First-principles data

formula, symmetry, case, theory, remark, integrated spin magnetization in the atom's Voronoi volume [electrons]
diamond cubic Si, Fd-3m, "interstitial Nb, charge 0, spin 1/2, about C3v symmetry, nucleus: Si with 4 Si at 2.32 to 2.48 Å and 1 Nb at 2.46 Å, 2.46 Å from the atom with the most spin, mean of 3 alike", DD-PBE0 on HSE06 geometries, sensitive to the k-mesh, 0.024